Simulation summary

Calculations on BBi$_2$K$_3$ in C2/c with GGA-PBEsol yield a mean atomic volume of 37.5 A^3/atom. With MACE-MPA-0 (machine-learned potential), we obtain for CdO$_3$Sr$_2$ in Immm a mean atomic volume of 16.1 A^3/atom. Calculations on AgZn$_2$Zr in Fm-3m with GGA-PBEsol yield a mean atomic volume of 16.2 A^3/atom. With MACE-MPA-0 (machine-learned potential), we obtain for MnMoVW in F-43m a mean atomic volume of 14.2 A^3/atom. With SevenNet-l3i5 (machine-learned potential), we obtain for AlAs$_3$Ga$_4$N$_2$ in R3m (+1% axial strain in the [1-100] direction) a mean atomic volume of 18.2 A^3/atom. Calculations on CsPo in Fm-3m with GGA-PBEsol yield a mean atomic volume of 56.3 A^3/atom. Calculations on MoNb$_3$W$_4$ in P4/mmm (-3% axial strain in the [110] direction) with TPSS yield a mean atomic volume of 16.4 A^3/atom. With PET-OMat-S (machine-learned potential), we obtain for ZrTiPd2Si4 in Pm a mean atomic volume of 15.7 A^3/atom. With GGA-PBEsol, we obtain for ordered Hf$_{0.5}$Ti$_{1.5}$N in P4mm (+1.5% axial strain in the [001] direction) a mean atomic volume of 12.9 A^3/atom. With MACE-MPA-0 (machine-learned potential), we obtain for Ti3TaCo4Ge4 in Pmm2 a mean atomic volume of 13.9 A^3/atom. With r²SCAN, we obtain for Al$_3$Bi$_3$InP in Pmm2 a mean atomic volume of 30.0 A^3/atom. With GGA-PBEsol, we obtain for AgBaZn$_2$ in R-3m a mean atomic volume of 24.7 A^3/atom.